formula & space group & case & functional & remark & result \\
\hline
Hf$_3$Lu$_4$O$_{12}$ & P$\bar{1}$ & 600 K & r2SCAN & - & lattice thermal conductivity within one 100 nm grain (a) 2.3 W/(m K); lattice thermal conductivity within one 100 nm grain (b) 2.6 W/(m K); lattice thermal conductivity within one 100 nm grain (c) 2.1 W/(m K) \\
VAlO$_4$ & P$\bar{1}$ & - & r2SCAN & - & highest phonon frequency 1083 cm-1; highest longitudinal phonon frequency at gamma 1083 cm-1; mean phonon frequency 458 cm-1; Debye temperature of the mean phonon frequency 879 K; widest phonon gap 23 cm-1; zero point energy 85.2 meV/atom \\
SnCrAgSe$_2$S$_2$ & Imm2 & - & r2SCAN & - & mean on site force constant (Ag) 59 N/m; mean on site force constant (Cr) 162 N/m; mean on site force constant (Sn) 150 N/m; mean on site force constant (Se) 134 N/m; mean on site force constant (S) 122 N/m \\
GaScO$_3$ & P6$_3$cm & electrons in the conduction band & HSE06 + SOC & - & Seebeck coefficient at 300 K (doping 1e+18 per cm³) -385 μV/K; Seebeck coefficient at 300 K (doping 1e+19 per cm³) -193 μV/K; Seebeck coefficient at 300 K (doping 1e+20 per cm³) -58 μV/K \\
olivine Mg$_2$GeO$_4$ & - & - & r2SCAN & - & mean on site force constant (Mg) 164 N/m; mean on site force constant (Ge) 616 N/m; mean on site force constant (O) 253 N/m \\
Sr2B5O9Cl & Pnn2 & - & r2SCAN & - & theoretical band gap 6.03 eV \\
Ni$_3$Cs$_4$F$_{10}$ & Cmce & - & r2SCAN+U & - & rms displacement along one axis at 298 K (Cs) 0.130 Å; rms displacement along one axis at 298 K (Ni) 0.097 Å; rms displacement along one axis at 298 K (F) 0.128 Å \\
tetragonal BiOBr & - & free holes & HSE06 + SOC & - & Seebeck coefficient at 300 K (doping 1e+18 per cm³) 653 μV/K; Seebeck coefficient at 300 K (doping 1e+19 per cm³) 455 μV/K; Seebeck coefficient at 300 K (doping 1e+20 per cm³) 264 μV/K; Seebeck coefficient at 300 K (doping 1e+21 per cm³) 118 μV/K \\
MgNi3F8 & R-3m & at 600 K & r2SCAN+U+rVV10 & - & frequency below which heat is carried in 100 nm grains (50%) 99 cm-1; frequency below which heat is carried in 100 nm grains (90%) 231 cm-1 \\
Ag$_2$O$_5$S & C2/m & - & r2SCAN & - & mean on site force constant (Ag) 187 N/m; mean on site force constant (S) 1080 N/m; mean on site force constant (O) 296 N/m \\
indium β-alumina (Al$_{11}$InO$_{17}$) & - & 600 K & r2SCAN & - & median speed (heat carriers along the worst direction) 2.3 km/s; median lifetime (heat carriers along the worst direction) 1.4 ps \\
AlGa$_4$Sb$_5$ & R3m & electrons in the conduction band & r2SCAN + SOC & The undoped crystal's own electrons and holes change the coefficient by 10 μV/K or more up to 10¹⁸ per cm³ at 900 K, and the second set's often at heavier doping and lower temperature too. Those values hang on the gap, and on giving electrons and holes the same relaxation time. r2SCAN usually makes a gap too narrow. HSE06 gives these bands a gap of 0.76 eV & highest power factor over relaxation time (with a coefficient of at least 100 microvolt per K, 300 K) 10 ×10¹⁰ W/(m K² s); highest power factor over relaxation time (with a coefficient of at least 100 microvolt per K, 900 K) 69 ×10¹⁰ W/(m K² s) \\